Simulation summary

Crystal; Case; Method; Remark; Electronic energy of the singlet relative to the triplet [eV]
gaseous Rh(SiH3); name: (silyl)rhodium; ωB97M-V//ωB97X-D3(BJ); the singlet is spin-contaminated, so the true gap may differ much; 0.18